First-principles data

Compound & Space group & Case & Functional & Remark & (+1/0) defect level above the top of the valence band [eV] & (+1/0) defect level below the bottom of the conduction band [eV] \\
\hline
FeSi-type RuSi & P213 & interstitial F & HSE06 & an unsure finite-size correction; a level near a band edge may be too shallow; a lower state may be missing; spin-orbit coupling matters here, and is left out; a less sure level; this method missed its lab check & 0.34 & 0.41 \\